First-principles data

- tetragonal LaYAl2 [P4/mmm, No. 123], (110) surface, 15.5 Å film: vdW-DF3-opt1 electronic density of states near the Fermi level (within about 0.2 eV) 0.556 states/eV per atom